crystal	case	functional	remark	oxygen-17 quadrupolar coupling C_Q [MHz]
amorphous InGaZnO₄ cooled from the melt at 3 K/ps	O atom (bonded to 1 In and 1 Ga; to 1 In, 1 Ga and 1 Zn without the defect; 2.99 Å from the defect) at an O vacancy holding two H (charge 0; as two H on metals; the missing O was bonded to 2 In and 1 Zn; nearest metals In at 2.0 Å, In at 2.1 Å, Zn at 2.2 Å, Ga at 2.9 Å and Zn at 3.3 Å)	HSE06 on r2SCAN geometries	such values missed their lab check; a learned potential made the glass	5.47